DFT results

Crystal, Space group, System, Functional, Remark, Result, experimental value
GaAs, -, "tellurium substituting for arsenic, charge +1, no free-carrier scattering, 1e20 defects/cm³", HSE06 (partly with r²SCAN force constants) + T-matrix and Boltzmann transport, the same calculation in r2SCAN missed its lab check on dopants that give free carriers; the defect's scattering is probably a little low, lattice thermal conductivity at 200 K 50.1 W/(m K); lattice thermal conductivity at 400 K 26.3 W/(m K); lattice thermal conductivity at 600 K 17.6 W/(m K), -
ZnInGaO4, R3m, "P on Ga's site, ordered model, charge +2, no free-carrier scattering, 1e20 defects/cm³, averaged over directions", HSE06 (partly with r²SCAN force constants) + T-matrix and Boltzmann transport, "the same calculation in r2SCAN missed its lab check on dopants that give free carriers; the defect's scattering is probably a little low; the real, disordered material conducts heat much less well", lattice thermal conductivity at 200 K 34.5 W/(m K); lattice thermal conductivity at 400 K 15.6 W/(m K); lattice thermal conductivity at 600 K 10.1 W/(m K), -
C, Fd-3m, "Mn on C's site, charge -1, no free-carrier scattering, 1e20 defects/cm³", PBEsol (partly with r²SCAN force constants) + T-matrix and Boltzmann transport, "the same calculation in r2SCAN missed its lab check on dopants that give free carriers; from a small supercell, whose images affect the defect strongly", lattice thermal conductivity at 200 K 1060 W/(m K); lattice thermal conductivity at 400 K 515 W/(m K); lattice thermal conductivity at 600 K 432 W/(m K), -
alpha-Ga₂O₃, -, "hafnium substituting for gallium, charge +1, no free-carrier scattering, 1e20 defects/cm³, averaged over directions", HSE06 (partly with r²SCAN force constants) + T-matrix and Boltzmann transport, the same calculation in r2SCAN missed its lab check on dopants that give free carriers; the defect's scattering is probably a little low, lattice thermal conductivity at 200 K 19.7 W/(m K); lattice thermal conductivity at 400 K 9.48 W/(m K); lattice thermal conductivity at 600 K 6.45 W/(m K), -
zinc-blende GeSi, F-43m, "Mg on Si's site, ordered model, charge -2, no free-carrier scattering, 1e20 defects/cm³", r²SCAN + T-matrix and Boltzmann transport, "this method missed its lab check on dopants that give free carriers; the change in the bonds probably reaches beyond the atoms calculated; the real, disordered material conducts heat much less well", lattice thermal conductivity at 200 K 69.1 W/(m K); lattice thermal conductivity at 400 K 40.4 W/(m K); lattice thermal conductivity at 600 K 30.2 W/(m K), -
cubic In₂O₃, -, "tantalum substituting for indium, C2-symmetric In site, charge +2, no free-carrier scattering, 1e20 defects/cm³", PBEsol (partly with r²SCAN force constants) + T-matrix and Boltzmann transport, the same calculation in r2SCAN missed its lab check on dopants that give free carriers; the defect's scattering is probably a little low, lattice thermal conductivity at 200 K 18.5 W/(m K); lattice thermal conductivity at 400 K 8.50 W/(m K); lattice thermal conductivity at 600 K 5.77 W/(m K), -
rutile GeO2, P42/mnm, "As on Ge's site, charge +1, no free-carrier scattering, 1e20 defects/cm³, averaged over directions", PBEsol (partly with r²SCAN force constants) + T-matrix and Boltzmann transport, the same calculation in r2SCAN missed its lab check on dopants that give free carriers; the defect's scattering is probably a little low; the change in the bonds probably reaches beyond the atoms calculated, lattice thermal conductivity at 200 K 74.5 W/(m K); lattice thermal conductivity at 400 K 30.5 W/(m K); lattice thermal conductivity at 600 K 19.2 W/(m K), -
zinc-blende InAs, F-43m, "O on As's site, charge +1, no free-carrier scattering, 1e20 defects/cm³", r²SCAN + T-matrix and Boltzmann transport, "this method missed its lab check on dopants that give free carriers; the defect's scattering is probably a little low; the host's gap nearly or wholly closes in this functional; rough, as an atom is too loosely held to be harmonic", lattice thermal conductivity at 200 K 10.4 W/(m K); lattice thermal conductivity at 400 K 6.65 W/(m K); lattice thermal conductivity at 600 K 4.87 W/(m K), -
beta-Si3N4, P63/m, "Sc on Si's site, charge -1, no free-carrier scattering, 1e20 defects/cm³, averaged over directions", r²SCAN + T-matrix and Boltzmann transport, this method missed its lab check on dopants that give free carriers; the defect's scattering is probably a little low; this method makes the pure crystal's conductivity far too high, lattice thermal conductivity at 200 K 114 W/(m K); lattice thermal conductivity at 400 K 64.0 W/(m K); lattice thermal conductivity at 600 K 46.4 W/(m K), -
zincblende BN, -, "carbon substituting for boron, charge +1, no free-carrier scattering, 1e20 defects/cm³", r²SCAN + T-matrix and Boltzmann transport, this method missed its lab check on dopants that give free carriers; the defect's scattering is probably a little low, lattice thermal conductivity at 200 K 1540 W/(m K); lattice thermal conductivity at 400 K 566 W/(m K); lattice thermal conductivity at 600 K 400 W/(m K), -
zinc-blende GaSb, F-43m, "Te on Sb's site, charge +1, no free-carrier scattering, 1e20 defects/cm³", HSE06 (partly with r²SCAN force constants) + T-matrix and Boltzmann transport, the same calculation in r2SCAN missed its lab check on dopants that give free carriers; the defect's scattering is probably a little low, lattice thermal conductivity at 200 K 55.6 W/(m K); lattice thermal conductivity at 400 K 26.7 W/(m K); lattice thermal conductivity at 600 K 16.8 W/(m K), -
β-SiC, -, "copper substituting for carbon, charge +3, Cu relaxed off the site, like an interstitial beside a vacancy, no free-carrier scattering, 1e20 defects/cm³", HSE06 (partly with r²SCAN force constants) + T-matrix and Boltzmann transport, "the same calculation in r2SCAN missed its lab check on dopants that give free carriers; the defect's scattering is probably a little low; may not be converged in the phonon mesh; from a small supercell, whose images affect the defect strongly", lattice thermal conductivity at 200 K 239 W/(m K); lattice thermal conductivity at 400 K 145 W/(m K); lattice thermal conductivity at 600 K 108 W/(m K), -
diamond-cubic Ge, Fd-3m, "Y on Ge's site, charge -1, Y relaxed off the site, no free-carrier scattering, 1e20 defects/cm³", PBEsol (partly with r²SCAN force constants) + T-matrix and Boltzmann transport, "the same calculation in r2SCAN missed its lab check on dopants that give free carriers; from a small supercell, whose images affect the defect strongly; the host's gap nearly or wholly closes in this functional; rough, as an atom is too loosely held to be harmonic; rough, as it relaxed to another structure than r2SCAN's; that move may be an artifact of one k-point; rough, as its distortion may be an artifact of one k-point", lattice thermal conductivity at 200 K 20.5 W/(m K); lattice thermal conductivity at 400 K 13.3 W/(m K); lattice thermal conductivity at 600 K 10.0 W/(m K), -
zincblende BP, -, "titanium substituting for boron, charge +1, Ti relaxed off the site, no free-carrier scattering, 1e20 defects/cm³", PBEsol (partly with r²SCAN force constants) + T-matrix and Boltzmann transport, "the same calculation in r2SCAN missed its lab check on dopants that give free carriers; from a small supercell, whose images affect the defect strongly", lattice thermal conductivity at 200 K 242 W/(m K); lattice thermal conductivity at 400 K 113 W/(m K); lattice thermal conductivity at 600 K 81.3 W/(m K), -
GaN, -, "titanium substituting for gallium, charge +1, no free-carrier scattering, 1e20 defects/cm³, averaged over directions", PBEsol (partly with r²SCAN force constants) + T-matrix and Boltzmann transport, "the same calculation in r2SCAN missed its lab check on dopants that give free carriers; the defect's scattering is probably a little low; from a small supercell, whose images affect the defect strongly", lattice thermal conductivity at 200 K 267 W/(m K); lattice thermal conductivity at 400 K 124 W/(m K); lattice thermal conductivity at 600 K 81.3 W/(m K), -
Si, -, "zinc in an interstitial position, neutral, 1e20 defects/cm³", PBEsol (partly with r²SCAN force constants) + T-matrix and Boltzmann transport, "the same calculation in r2SCAN missed its lab check; from a small supercell, whose images affect the defect strongly", lattice thermal conductivity at 200 K 93.6 W/(m K); lattice thermal conductivity at 400 K 49.7 W/(m K); lattice thermal conductivity at 600 K 34.7 W/(m K), -
wurtzite AlN, P63mc, "Bi on Al's site, neutral, 1e20 defects/cm³, averaged over directions", r²SCAN + T-matrix and Boltzmann transport, this method missed its lab check, lattice thermal conductivity at 200 K 113 W/(m K); lattice thermal conductivity at 400 K 82.5 W/(m K); lattice thermal conductivity at 600 K 63.7 W/(m K), -
MgO, -, "fluorine in an interstitial position, charge -1, no free-carrier scattering, 1e20 defects/cm³", HSE06 (partly with r²SCAN force constants) + T-matrix and Boltzmann transport, the same calculation in r2SCAN missed its lab check on dopants that give free carriers; the defect's scattering is probably a little low; may not be converged in the phonon mesh, lattice thermal conductivity at 200 K 48.6 W/(m K); lattice thermal conductivity at 400 K 28.3 W/(m K); lattice thermal conductivity at 600 K 19.3 W/(m K), -
GaP, -, "chlorine substituting for phosphorus, charge +2, no free-carrier scattering, 1e20 defects/cm³", HSE06 (partly with r²SCAN force constants) + T-matrix and Boltzmann transport, the same calculation in r2SCAN missed its lab check on dopants that give free carriers; the defect's scattering is probably a little low, lattice thermal conductivity at 200 K 52.3 W/(m K); lattice thermal conductivity at 400 K 29.3 W/(m K); lattice thermal conductivity at 600 K 21.1 W/(m K), -
B3 AlP, -, "hydrogen substituting for phosphorus, neutral, H relaxed off the site, like an interstitial beside a vacancy, 1e20 defects/cm³", PBEsol (partly with r²SCAN force constants) + T-matrix and Boltzmann transport, the same calculation in r2SCAN missed its lab check, lattice thermal conductivity at 200 K 43.1 W/(m K); lattice thermal conductivity at 400 K 25.5 W/(m K); lattice thermal conductivity at 600 K 18.7 W/(m K), -
rutile SnO2, P42/mnm, "Na on Sn's site, charge -3, no free-carrier scattering, 1e20 defects/cm³, averaged over directions", PBEsol (partly with r²SCAN force constants) + T-matrix and Boltzmann transport, the same calculation in r2SCAN missed its lab check on dopants that give free carriers; the defect's scattering is probably a little low; the change in the bonds probably reaches beyond the atoms calculated, lattice thermal conductivity at 200 K 38.9 W/(m K); lattice thermal conductivity at 400 K 20.6 W/(m K); lattice thermal conductivity at 600 K 14.1 W/(m K), -
ZnTe, -, -, r²SCAN + Boltzmann transport (3- and 4-phonon and isotope scattering), "well above measurements, though those samples conduct poorly", lattice thermal conductivity at 200 K 29.3 W/(m K); lattice thermal conductivity at 300 K 18.1 W/(m K); lattice thermal conductivity at 400 K 12.7 W/(m K); lattice thermal conductivity at 600 K 7.59 W/(m K), "thermal conductivity 0.18 W/(cm K) (300 K, lattice part)"
wurtzite BeO, -, "indium substituting for beryllium, charge -1, no free-carrier scattering, 1e20 defects/cm³, averaged over directions", HSE06 (partly with r²SCAN force constants) + T-matrix and Boltzmann transport, "the same calculation in r2SCAN missed its lab check on dopants that give free carriers; the defect's scattering is probably a little low; from a small supercell, whose images affect the defect strongly", lattice thermal conductivity at 200 K 122 W/(m K); lattice thermal conductivity at 400 K 96.1 W/(m K); lattice thermal conductivity at 600 K 76.9 W/(m K), -
α-Al2O3, R-3c, "Li on Al's site, charge -2, no free-carrier scattering, 1e20 defects/cm³, averaged over directions", PBEsol (partly with r²SCAN force constants) + T-matrix and Boltzmann transport, the same calculation in r2SCAN missed its lab check on dopants that give free carriers; the defect's scattering is probably a little low, lattice thermal conductivity at 200 K 59.3 W/(m K); lattice thermal conductivity at 400 K 23.1 W/(m K); lattice thermal conductivity at 600 K 15.0 W/(m K), -